DFT results

| formula | space group | system | theory | result |
|---|---|---|---|---|
| YMg2Ni9 | R-3m | (01-12) surface, ending in 3 Ni over Mg | r²SCAN | displacement of surface nickel atoms away from the middle of the slab -0.08 Å |
| monoclinic Ba2 Sb3 | P2_1/c, no. 14 | (001) facet, terminated by a half-occupied layer of Ba over a half-occupied layer of Ba and Sb | r²SCAN+rVV10 | displacement of surface barium atoms away from the middle of the slab -0.30 Å |
| tetragonal Ge3 Rh1 Sr1 | I4mm, no. 107 | (100) facet, terminated by Ge3 Rh1 Sr1 over Ge3 Rh1 Sr1 | r²SCAN | displacement of surface rhodium atoms away from the middle of the slab -0.14 Å; displacement of surface strontium atoms away from the middle of the slab -0.07 Å |
| TeSe | I4/mmm | (112) surface, ending in TeSe over TeSe | r²SCAN+rVV10 | displacement of surface selenium atoms away from the middle of the slab 0.02 Å; displacement of surface tellurium atoms away from the middle of the slab -0.24 Å |
| CdZn2S3 | Cc | (010) surface, ending in CdZnS over S | r²SCAN | displacement of surface cadmium atoms away from the middle of the slab -0.39 Å; displacement of surface zinc atoms away from the middle of the slab -0.49 Å; displacement of surface sulfur atoms away from the middle of the slab 0.10 Å |
| monoclinic Cs1 Ga1 Te2 | C2/c, no. 15 | (110) facet, terminated by 2 Te over Ga | r²SCAN+rVV10 | displacement of surface tellurium atoms away from the middle of the slab 0.07 Å |
| orthorhombic vanadium oxysulfate | - | (011) facet, terminated by a half-occupied layer of O over S, a half-occupied layer of O and 2 O | r²SCAN+U | displacement of surface oxygen atoms away from the middle of the slab -0.05 Å |
| V6ZnAl5 | Immm | (123) surface, ending in V6ZnAl5 over V6ZnAl5 | r²SCAN | displacement of surface aluminum atoms away from the middle of the slab 0.15 Å; displacement of surface vanadium atoms away from the middle of the slab -0.13 Å; displacement of surface zinc atoms away from the middle of the slab 0.05 Å |
| 3C-carborundum | - | (110) facet, terminated by SiC over SiC | r²SCAN | displacement of surface silicon atoms away from the middle of the slab -0.24 Å; displacement of surface carbon atoms away from the middle of the slab -0.01 Å |
| orthorhombic Au4 Ba3 In4 | Immm, no. 71 | (011) facet, terminated by Ba over In and Au | r²SCAN | displacement of surface barium atoms away from the middle of the slab 0.01 Å |
| monoclinic O8 Ti3 Zn2 | C2/m, no. 12 | (31-1) facet, terminated by O over O and Ti | r²SCAN | displacement of surface oxygen atoms away from the middle of the slab 0.01 Å |
| trigonal Ba3MgTa2O9 (barium magnesium tantalum oxide) | P-3m1, no. 164 | (01-12) facet, terminated by a half-occupied layer of O over BaTaO | r²SCAN | displacement of surface oxygen atoms away from the middle of the slab 0.38 Å |
| hexagonal Sb3 Y5 | P6_3/mcm, no. 193 | (10-11) facet, terminated by a half-occupied layer of Y over Sb | r²SCAN+rVV10 | displacement of surface yttrium atoms away from the middle of the slab -0.34 Å |
| orthorhombic C1 Nb3 Si1 | Cmcm, no. 63 | (130) facet, terminated by Si over Nb | r²SCAN | displacement of surface silicon atoms away from the middle of the slab 0.06 Å |
| monoclinic Cs1 O5 Se1 V1 | P2_1, no. 4 | (100) facet, terminated by Cs over O, O, a half-occupied layer of O, V and Se | r²SCAN | displacement of surface cesium atoms away from the middle of the slab -0.18 Å |
| tetragonal Nb3 Si2 | P4/mbm, no. 127 | (201) facet, terminated by Si over Nb | r²SCAN | displacement of surface silicon atoms away from the middle of the slab 0.07 Å |